First-principles data

Within r²SCAN, the (112) face of KNaTlGaF6 (space group P4_2/mmc) is found to have a surface energy γ of 0.44 J/m^2.

Within r²SCAN, the (10-17) face of RbTbS2 (space group R-3m) is found to have a surface energy γ of 0.47 J/m^2.

The (311) face of C15 ErPt2 was studied in r²SCAN, where its surface energy γ equals 1.70 J/m^2.

The (10-12) surface of NaLuF4 (space group P3) (another cut) was studied in r²SCAN, where its surface energy γ equals 0.81 J/m^2.